When KGaO2 (P63/mmc) is calculated with r²SCAN, the electron effective mass is 0.34 electron masses.
We ran GGA-PBEsol on SrPdSb (#187) and found that its formation energy is -0.90 eV per atom.
When LiZn2GaS4 (#121) is calculated with MACE-MPA-0 (machine-learned potential) (remark: without LO-TO splitting), the highest zone-center phonon is 382 cm⁻¹.
When Ti2MoAlN2 (Imm2) is calculated with r²SCAN+SOC, the formation energy is -0.91 eV per atom.
When TiMo (Cmmm) is calculated with LAK, the density of states within about 0.2 eV of the Fermi level is 1.185 states/eV per atom and the mean Fermi velocity is 4.209 10⁵ m/s.
We ran r²SCAN on rhombohedral β-CuCNS (+1% axial strain in the [11-20] direction) and found that its static dielectric constant is 5.3.
When ordered CrSn0.5Ge1.5 (#38) is calculated with optB88-vdW, the density of states within about 0.4 eV of the Fermi level is 0.503 states/eV per atom and the energy of mixing from CrSn2 and CrGe2 in the I4/mmm structure is 36.45 meV/atom.
When Al (R-3m) is calculated with r²SCAN+SOC, the calculated band gap is 0.00 eV. As measured, Al (phase not stated) has a band gap of 0 eV (a metal, no gap).
We ran GGA-PBEsol on Cs2SrMnBr6 (#164) and found that its volume is 36.7 Å³ per atom.
We ran SOGGA on YNiHgSn2 (#119) and found that its formation energy is -0.27 eV per atom.
We ran HSE on Zr3ScSb2 (#115) and found that its density of states within about 0.4 eV of the Fermi level is 0.617 states/eV per atom and its energy of mixing from Sc2Sb and Zr2Sb in the P4/nmm structure is 58.98 meV/atom.
We ran r²SCAN on YHfZr (P3m1) and found that its calculated band gap is 0.00 eV.
When Ni2Ga2Ge (#164) is calculated with SevenNet-0 (machine-learned potential), the shear modulus (Hill average) is 29.83 GPa, the Young's modulus (Hill average) is 82.99 GPa, the elastic constant C11 is 164.3 GPa, the elastic constant C12 is 109.6 GPa, the elastic constant C13 is 101.5 GPa and the elastic constant C33 is 189.9 GPa.
We ran r²SCAN on Ga4BAs3Sb2 (#8) and found that its lowest optical phonon at the zone centre (negative if imaginary) is 60.61 cm⁻¹.
When BeHg2Zn2S5 (#160) is calculated with MGGAC, the electron effective mass is 0.21 electron masses.
We ran r²SCAN on LaYO2 (R-3m) and found that its lattice constant a is 3.853 Å, its lattice constant c is 19.49 Å, its density is 5.163 g/cm³, its mean distance to the nearest neighbour is 2.247 Å, its shortest distance from Y to its first shell of neighbours is 2.173 Å and its longest distance from Y to its first shell of neighbours is 2.173 Å.
When GeSi7 (P3m1) is calculated with HSE, the calculated smallest direct gap is 1.579 eV.
We ran GGA-PBEsol on InGa4P2As3 (#160) (2 GPa) and found that its volume is 22.1 Å³ per atom.
We ran r²SCAN on LiTiPtTl (#216) and found that its density is 11.58 g/cm³, its mean distance to the nearest neighbour is 2.766 Å, its lattice constant a is 6.388 Å and its mean distance from the Tl site to its 8 nearest neighbours is 2.766 Å.
We ran GW (G0W0 from HSE06) on InPS3Se (#1) (+3% axial strain in the [001] direction) and found that its calculated smallest direct gap is 3.957 eV.
We ran PET-OMat-S (machine-learned potential) on CsAgMgTe2 (I-4m2) (-1.5% uniaxial strain along [100]) and found that its volume is 34.4 Å³ per atom.
When LaCuTe (#129) (keeping the LaAuTe lattice) is calculated with r²SCAN+SOC, the density of states within about 0.2 eV of the Fermi level is 0.136 states/eV per atom.
When CaPdAgGa (#160) is calculated with r²SCAN, the resistivity times mean free path, ρλ (in the basal plane) is 8.418 10⁻¹⁶ Ω m² and the resistivity times mean free path, ρλ (along c) is 20.65 10⁻¹⁶ Ω m².
When MoRu2Ni2 (I4mm) (+3% shear strain between [001] and [110]) is calculated with GGA-PBEsol (remark: without LO-TO splitting), the highest zone-center phonon is 259 cm⁻¹.